breaking of the Si–N bond by two molecules of aqueous HF in a Si(NH2)2(OH)-NH2 cluster representing silicon nitride, microsolvated with 3 more H2O, 1 mol/L etchant, pre-formed etchant complex, another alternative beyond the first, associative by ωB97M-V/C-PCM//B3LYP-D4 (remark: this method missed its lab check; ωB97M-V's Si-N barriers are far below those from measured etch rates) => Gibbs energy of activation at 25 °C taken as the largest increase from the reactants or any preceding minimum 43.8 kJ/mol
a-Hf2Si2O5N2, reaction Si-N + HBr → Si-Br + H-N of one molecule with one Si-N bond, one 1.78 Å Si-N bond singled out for a low TS, attacked Si center bearing 2 O and 2 N, outgoing N attached to 1 Si and 3 Hf with its other bonds 98°, 112° and 136° from the one that breaks by transition-state theory on r2SCAN+rVV10 (remark: not checked against measurements; a learned potential made the glass; other bonds change too; the highest of 2 saddles; includes the molecule's move from another atom, where it may react more easily; rough, as the saddle's unstable mode wasn't resolved; a higher saddle may lie on the way; no tunnelling or back reaction) => log₁₀(k0/s⁻¹) at 25 °C, with the zero-point term absorbed into the prefactor k0 11.0, log₁₀(k0/s⁻¹) at 400 °C, with the zero-point term absorbed into the prefactor k0 11.6, log₁₀(k0/s⁻¹) at 900 °C, with the zero-point term absorbed into the prefactor k0 11.8
HCOO adsorbate on Rh(211) precovered with ethylcyclopentadienyl at an areal density of 1.7 nm⁻², simulation cell of 1.78 nm² in the surface plane by rev-vdW-DF2 (remark: this method missed its lab check on clean surfaces) => ΔEf (vs. H2O(g), CH4(g), H2(g)) 0.57 eV
Sn-substituted Pca2₁ ZrO2, 6.25% of cation sites, (111) film, in-plane biaxial strain 0%, a single quasi-random Zr30Sn2O64 configuration, best (lowest) unconstrained path found for reversing P in 32 f.u. by r2SCAN+rVV10 (remark: not checked against measurements) => switching barrier Eb 35.6 meV per formula unit
α-Al2O3 (R-3c), Hf on Al's site next to Zn on Al's site, charge -1, spin 1/2, about C1 symmetry, nucleus: Al with 6 O at 1.81 to 2.00 Å, 3.27 Å from the atom with the most spin by PBEsol on HSE06 geometries => aluminum-27 nuclear quadrupole coupling eQV_zz/h -3.52 MHz, net spin within the atom's Voronoi cell 0.007 electrons
amorphous InGaZnO4, O atom (neighbours Zn at 2.01 Å (which has 4 O), In at 2.12 Å (5 O), In at 2.15 Å (5 O), Ga at 2.19 Å (4 O); 3.83 Å from the defect) at an O vacancy holding one H (charge -1; as H on metal; the missing O was bonded to 2 In and 1 Zn; nearest metals In at 1.8 Å, In at 1.9 Å, Zn at 2.2 Å, Ga at 2.8 Å and Ga at 3.0 Å) by LAK on r2SCAN geometries (remark: such values missed their lab check; a learned potential made the glass; the structure isn't a minimum in HSE06; it may ionize in a larger cell; metals trap two of the electrons, and in HSE06 such forms are almost never as stable as charge +1) => C_Q(¹⁷O) 2.52 MHz, EFG tensor asymmetry 0.24
clean GaAs(001)-β2(2×4), reaction Sb(CH3)3(g) → Sb(CH3)2* + CH3* (dissociative adsorption) at the two atoms of one dimer (bare As and bare As), first-layer dimer, supercell area 2.55 nm² by r2SCAN+rVV10 => d(Sb-As) of the new bond, product 2.65 Å, d(C-As) of the new bond, product 2.01 Å
bare In0.5Ga0.5As(110), etch step *GaF + HF(g) → *GaF-F + H (on 1 As) (HF splitting its H-F bond; once the site has reacted with 1 HF), 1.46 nm² cell by transition-state theory on r2SCAN+rVV10 (remark: not checked against measurements; a higher saddle may lie on the way; the alloy is an ordered stand-in) => log₁₀ of the barrier-crossing rate (s⁻¹ per free site) from the gas phase at 250 °C and 1 Torr 3.7, log₁₀ of the barrier-crossing rate (s⁻¹ per free site) from the gas phase at 600 °C and 1 Torr 3.4, log10 of the elementary-step rate constant in s⁻¹ from the adsorbed state at T = 25 °C -3.5, log10 of the elementary-step rate constant in s⁻¹ from the adsorbed state at T = 250 °C 3.8, log10 of the elementary-step rate constant in s⁻¹ from the adsorbed state at T = 600 °C 7.8